First-principles data

Calculations on a free-standing (100) slab of polar orthorhombic (Pca21) ZrO2 with 6 cation layers (c as polar axis, peroxo groups on both surfaces from 2 additional O per 26 Å² on each) with r²SCAN on r²SCAN+rVV10 geometries (remark: not checked against measurements) yield a surface energy (mean of both faces, relative to the crystal and free O2 at 0 K) of 2.01 J/m², an energy relative to the bulk monoclinic (P21/c) phase and free O2 at 0 K of 588.7 meV per cation, an energy of the crystal that it was cut from relative to the bulk monoclinic (P21/c) phase of 50.0 meV per cation, an energy change from the bare film (per O added as a peroxide, taking up O2, negative if favorable) of 0.407 eV and a magnitude of the difference between its faces' vacuum levels of 0.00 eV.

Calculations on a Zn atom (with a share of the trapped electrons; neighbours O at 1.98, 2.03 and 2.03 Å; nearest metal Zn at 2.52 Å; 1.76 Å from the defect) at an O vacancy (charge 0; the missing O was bonded to 4 Zn; nearest metals Zn at 1.5 Å, Zn at 1.8 Å, Zn at 1.9 Å, Zn at 3.2 Å and Zn at 3.3 Å) in amorphous In-Ga-Zn-O (In:Ga:Zn = 1:1:4) with LAK on r²SCAN geometries (remark: such values missed their lab check; a learned potential made the glass) yield a quadrupole coupling C_Q of ⁶⁷Zn of 12.7 MHz and a field-gradient asymmetry η of 0.53.

Calculations on Cu migration by the vacancy mechanism in MoSi2 (I4/mmm) (on Mo's site, paired with a vacancy of Mo) with r²SCAN yield a magnetic moment of Cu (at the transition state) of 0.0 μB, a relaxation volume (at the transition state) of 8.4 Å³, a shortest Cu-Si distance (at the transition state) of 2.42 Å and a shortest Cu-Mo distance (at the transition state) of 2.97 Å.

With HSE06 on r²SCAN geometries, we obtain for an O atom (bonded to 1 In, 1 Ga and 1 Zn; 3.47 Å from the defect) at an O vacancy (charge 0; the missing O was bonded to 1 In, 1 Ga and 1 Zn; nearest metals Ga at 1.5 Å, In at 1.9 Å, Zn at 2.2 Å, Ga at 3.3 Å and Ga at 3.4 Å) in low-density amorphous InGaZnO4 (4.75 g/cm³) (remark: such values missed their lab check; a learned potential made the glass) a quadrupole coupling C_Q of ¹⁷O of 4.08 MHz.

Calculations on aqueous Si–N bond cleavage in Si(NHSiH3)3-NH2 (Si3N4 cluster model) by H2O with the assistance of H2SO4 (associative reaction path, 1 M etchant as a preformed complex, 3 added explicit waters) with ωB97M-V/SMD//B3LYP-D4 (remark: this method missed its lab check) yield a Gibbs energy of the fourth transition state relative to the separated reactants (Si-N breaks, 25 °C) of -9.3 kJ/mol and a Gibbs energy of the product complex relative to the separated reactants (25 °C) of -79.2 kJ/mol.

Calculations on Ga-doped Si3Ge (P-4m2, 6.25% of Ge sites substituted, 7.5×10²⁰ cm⁻³) (atomically ordered alloy, neutral dopants on a regular lattice, r2SCAN cell of the dopant-free crystal, SOC off) with r²SCAN (remark: not checked against measurements) yield a number of free holes per dopant of 1.

Calculations on an extra Cu atom in amorphous Ta4N (relaxed from the largest voids, mean over sites) with r²SCAN (remark: not checked against measurements; a learned potential made the glass) yield a solution energy (against bulk Cu) of -0.25 eV.

Calculations on bis(ethylcyclopentadienyl)ruthenium adsorbed on a full inhibitor layer of aniline (bound by aniline + OH* → C6H6N* + H2O; 4.2 per nm²), less one molecule per cell, on amorphous HfO2 with 6.7 OH per nm² (1.19 nm² cell) with transition-state theory on optB88-vdW//r²SCAN+rVV10 (remark: not checked against measurements; one patch of a glass that a learned potential made; with estimated vibrations) yield a Arrhenius activation energy of molecular desorption (250 °C) of 0.88 eV, a log10 of the rate constant of molecular desorption in s⁻¹ (150 °C) of 7.7, a log10 of the rate constant of molecular desorption in s⁻¹ (250 °C) of 9.8 and a log10 of the rate constant of molecular desorption in s⁻¹ (350 °C) of 11.1.

With RPBE//rev-vdW-DF2, we obtain for adsorbed NH2 + adsorbed O → adsorbed NH + adsorbed OH on Al-terminated RuAl(100) (remark: not checked against measurements) a reaction energy (each species adsorbed separately) of 0.69 eV.

Calculations on a Cl atom (bonded to Zr) of intact adsorbed ZrCl4 on Ru(0001)-p(2×2)-O (θ = 1/4, hcp sites) (areal coverage of 0.99 per square nanometer) with PBEsol ΔSCF on r²SCAN+rVV10 geometries (remark: not checked against measurements) yield a core-level Cl 2p3/2 binding-energy shift (relative to Cl bonded to Zr in gaseous ZrCl4, after adding the adsorbate-free surface's work function) of -2.25 eV.

Calculations on a defect pair of a carbon substitutional on nitrogen and a carbon substitutional on boron (CN–CB) in h-boron nitride (P63/mmc, #194) (at the measured lattice, charge +1, C2v symmetry, atom: the defect's C nearest to N, with 2 N and 1 C as neighbours) with HSE06 yield a single-atom (Einstein) wavenumber (stiffest axis, with all other atoms held) of 1209 cm-1.

Calculations on RhCl(CO)(ads) → RhCl(ads) + CO(ads) on I-covered Rh(111), initial I coverage 4.0 atoms nm⁻² (1.01 nm² surface supercell) with harmonic transition-state theory on rev-vdW-DF2 (remark: this method missed its lab check on clean surfaces' barriers; the barrier may be too high, as the path starts above the reactants' lowest state; the saddle has no imaginary mode on a rigid slab) yield a log10 of the forward rate constant in s⁻¹ (200 °C) of 5.7, a log10 of the forward rate constant in s⁻¹ (300 °C) of 6.9, a log10 of the forward rate constant in s⁻¹ (400 °C) of 7.7 and a log10 of the backward rate constant in s⁻¹ (300 °C, per site at unit coverages) of 8.1.

Calculations on the reaction AlMe2(OiPr) → C5H12AlO* + H* (by C-H scission; AlMe2(OiPr) = isopropoxodimethylaluminium) at a full inhibitor layer of acetic acid (bound by AcOH → C2H3O2* + ½ H2; 6.7 per nm²) on Cu(111) (clean surface) (1.48 nm² surface unit cell) with r²SCAN+rVV10 (remark: not checked against measurements; the inhibitors move aside, over an unknown barrier) yield a transition-state energy (relative to the separated reactants) of 0.98 eV, an activation barrier (from the adsorbed state) of 1.76 eV, a shift of the transition-state energy by the inhibitor (inhibited less uninhibited surface, each at its best site) of 1.72 eV and a reaction energy (from the separated reactants to the adsorbed products) of 0.07 eV.

Calculations on the (0 0 1) surface of dinickel silicide (Ni2Si) (Pnma, #62) (outer planes as cut: Ni/Si/Ni/Ni at depths of 0.0/0.4/1.0/1.7 Å, axes: 5.0 × 3.7 × 7.0 Å) with r²SCAN+rVV10//rev-vdW-DF2 (remark: not checked against measurements) yield a work function of 4.59 eV. In experiments on Ni2Si (Pnma), the work function is 4.94 eV.

With RPBE//rev-vdW-DF2, we obtain for an overlayer of CH on Si-terminated TaSi2(10-12) (1.53 nm² surface supercell) (remark: not checked against measurements; the surface itself rearranges) a mean formation energy per adsorbate (7.9 per nm², against CH4(g) and H2(g)) of 1.57 eV, a mean formation energy per adsorbate (9.8 per nm², against CH4(g) and H2(g)) of 1.72 eV and a mean formation energy per adsorbate (10.5 per nm², against CH4(g) and H2(g)) of 1.77 eV.

With HSE06 on r²SCAN geometries, we obtain for a Ga atom (bonded to 5 O; 2.91 Å from the defect) (the lower in coupling of 2 such) at an O vacancy holding two H (charge 0; as two H on metals; the missing O was bonded to 3 Ga; nearest metals Ga at 1.6 Å, Ga at 1.8 Å, Ga at 2.7 Å, Ga at 2.8 Å and Ga at 3.4 Å) in amorphous Ga2O3 (remark: such values missed their lab check; a learned potential made the glass) a quadrupole coupling C_Q of ⁷¹Ga of -13.1 MHz.

With r²SCAN+rVV10, we obtain for pseudomorphic Ta on bare θ-TaN(0001), ending in Ta a lower principal misfit strain (positive if stretched) (against its own bcc (110)) of -11.1 %, a higher principal misfit strain (positive if stretched) (against its own bcc (110)) of 8.9 % and a biaxial misfit strain (positive if stretched) (against fcc (111) at the same volume per atom) of -0.2 %.

Calculations on cation-codoped polar orthorhombic Hf0.5Zr0.5O2 containing Y (3.12% of cation sites) and Ta (3.12% of cation sites) (stress-free, Hf15Zr15YTaO64 SQS supercell, one configuration) with LDA (remark: not checked against measurements) yield a lattice constant a of 5.201 Å, a lattice constant b of 5.002 Å and a lattice constant c of 5.019 Å.

Calculations on the gas-phase dissociative electron attachment e⁻ + SiF(OH) → SiF⁻ + OH with B2GP-PLYP-D3(BJ)//ωB97X-D3(BJ) (remark: not checked against measurements) yield a thermochemical threshold energy at 0 K of 4.68 eV.

With transition-state theory on rev-vdW-DF2//r²SCAN+rVV10, we obtain for the reaction O-H* + Ru(EtCp)2 → O-Ru(EtCp)* + EtCpH (Ru(EtCp)2 = bis(ethylcyclopentadienyl)ruthenium) at a full inhibitor layer of (3-aminopropyl)triethoxysilane (bound by APTES + H* → SiC7H18NO2* + C2H6O; 1.4 per nm²), less one molecule per cell, on amorphous SiO2 with 4.1 OH per nm² (1.45 nm² cell, gas at 10 Pa) (remark: not checked against measurements; one patch of a glass that a learned potential made; the product can fall back, so it assumes a further step that takes 1 s; the slab has a lower form; with estimated vibrations) a log10 of the net rate per site in s⁻¹, ignoring competing reactions (150 °C) of -20.0, a log10 of the net rate per site in s⁻¹, ignoring competing reactions (250 °C) of -16.4 and a log10 of the net rate per site in s⁻¹, ignoring competing reactions (350 °C) of -14.2.

Calculations on a rhombohedral-stacked WSe2 bilayer in the AbA BcB configuration (-4% in-plane biaxial strain, sites labeled bottom to top, uppercase for anions and lowercase for cations) with HSE06 on r²SCAN+rVV10 geometries (remark: not checked against measurements) yield a calculated band gap of 1.79 eV.

Calculations on dissociative ionization of gas-phase SiCl(NH2) by electron impact to give Si(NH2)⁺ + Cl + 2e⁻ with B2GP-PLYP-D3(BJ)//ωB97X-D3(BJ) (remark: not checked against measurements) yield a thermochemical threshold energy at 0 K of 11.24 eV.

Calculations on Te on Ge's site in diamond-cubic Ge (Fd-3m) with HSE06 (remark: an unsure finite-size correction; spin-orbit coupling matters here, and is left out; this method missed its lab check) yield a transition level above valence band (+2/+1) of 0.53 eV and a transition level below conduction band (+2/+1) of 0.22 eV. When Ge (Fd-3m) is measured, the defect level below the conduction band is 93 meV, or 0.093 eV (for Te, double donor, neutral state D0 (0/+), substitutional) and the defect level below the conduction band is 0.3 eV (for Te, double donor, second ionization).

Calculations on the (112) slab of tetragonal WSi2 with one Cl atom substituted at the W site 3.1 Å below its Si-terminated surface (off-site relaxation of Cl) with BEEF-vdW on rescaled rev-vdW-DF2 geometries (remark: the same calculation in rev-vdW-DF2 missed its lab check on pure metals) yield a substitution energy (Cl taken from gaseous HCl minus ½ H2, W returned to solid W) of 5.43 eV and a segregation energy (from the like site 5.1 Å deep, negative if this site is favored) of -1.03 eV.